Calculated properties

transition-state theory on r2SCAN+rVV10 (no better than guessing on published processes) predicts that the initial uptake of HfCl4 after the inhibitor butylphosphonic acid (100 Pa; a layer with a one-molecule gap in each cell wherever it stays) on bare Cu(111) vs. AlN(0001) with every outermost Al atom capped, NH2:NH3 = 3:1 (gas-phase precursor at a pressure of 10 Pa) (remark: this method missed its lab check on sticking probabilities; first steps on ideal surfaces, not a film's selectivity; this approach missed its lab check on selectivity; uptake on Cu(111) is rough) has a lg of the substrate-to-substrate uptake rate ratio, Cu(111) divided by AlN, T = 150 °C of -9.8, a lg of the substrate-to-substrate uptake rate ratio, Cu(111) divided by AlN, T = 250 °C of -8.8 and a lg of the substrate-to-substrate uptake rate ratio, Cu(111) divided by AlN, T = 350 °C of -7.9.